{"formula": "the gas-phase reaction HfCp2Cl2 + SiH3OH → Hf(OSiH3)CpCl2 + CpH", "case": "second reactant: a molecular model of a lone silanol, in its smallest model; surface modeled: silica", "xc": "transition-state theory with Eckart tunneling on ωB97M-V//ωB97X-D3(BJ)", "remark": "not checked against measurements; part of the path wasn't followed, so the barrier may be higher", "log10 of the rate constant in cm³ molecule⁻¹ s⁻¹ (100 °C, high-pressure limit)": -23.6, "log10 of the rate constant in cm³ molecule⁻¹ s⁻¹ (200 °C, high-pressure limit)": -21.9, "log10 of the rate constant in cm³ molecule⁻¹ s⁻¹ (300 °C, high-pressure limit)": -20.7, "log10 of the rate constant in cm³ molecule⁻¹ s⁻¹ (400 °C, high-pressure limit)": -19.9}